DFT results

## cubic pyrochlore Ca2Ta2O7(211) surface
DFT (r2SCAN) results
surface energy: 1.95 J m-2

## Mg3InN [Pm-3m], (100) surface
DFT (r2SCAN) results
surface energy: 0.76 J m-2

## Rb2Tl4O7(10-10) surface [No. 162]
r2SCAN+rVV10 results
surface energy: 0.73 J m-2

## 8H hexagonal perovskite Ba2CrTaO6(10-10) surface
r2SCAN+U results
surface energy: 1.33 J m-2

## V6Mo5Fe(123) surface [No. 71]
DFT (r2SCAN) results
surface energy: 2.83 J m-2

## TbZnAl(10-13) surface [No. 194]
DFT (r2SCAN) results
surface energy: 1.27 J m-2

## CaLa2Sb2(114) surface [No. 139]
r2SCAN+rVV10 results
surface energy: 0.85 J m-2

## Fe2Zn [P-3m1], (21-30) surface
r2SCAN+rVV10 results
surface energy: 2.33 J m-2

## Mg4ZnSe5(11-23) surface [No. 160]
r2SCAN+rVV10 results
surface energy: 0.73 J m-2

## α-Ta2C(01-11) surface
DFT (r2SCAN) results
surface energy: 2.68 J m-2

## Sc7P3 [P63mc], (21-31) surface
DFT (r2SCAN) results
surface energy: 1.38 J m-2

## In2GeSe(110) surface [No. 122]
r2SCAN+rVV10 results
surface energy: 0.59 J m-2

## NiC2O4(011) surface [No. 14]
r2SCAN+U results
surface energy: 0.35 J m-2

## V4SiC2(131) surface [No. 63]
DFT (r2SCAN) results
surface energy: 2.40 J m-2

## Pd2InGa(11-23) surface [No. 194]
DFT (r2SCAN) results
surface energy: 1.33 J m-2

## KCa2LaF8(112) surface [No. 139]
DFT (r2SCAN) results
surface energy: 0.40 J m-2